crystal; space group; case; method; result
PbTcO3; C2/c; (021) surface; DFT-r2SCAN; H2O adsorption energy at a metal or metalloid cation site -1.01 eV
HgMnO12Te3(001) surface; P2/c; on: cation; r2SCAN+U; "H2O adsorption energy at a metal or metalloid cation site -1.26 eV; NH3 adsorption energy at a metal or metalloid cation site -1.91 eV; ΔΔE_ads(H2O − NH3) at a metal/metalloid ion site 0.64 eV"
O25Ti4W6(110) surface; Cmcm; on: cation; DFT-r2SCAN; "H2O adsorption energy at a metal or metalloid cation site -1.37 eV; NH3 adsorption energy at a metal or metalloid cation site -1.98 eV; ΔΔE_ads(H2O − NH3) at a metal/metalloid ion site 0.61 eV"
CoFe7Mo12O48(100) surface; P1; on: cation; r2SCAN+U; "H2O adsorption energy at a metal or metalloid cation site -0.99 eV; NH3 adsorption energy at a metal or metalloid cation site -1.32 eV; ΔΔE_ads(H2O − NH3) at a metal/metalloid ion site 0.33 eV"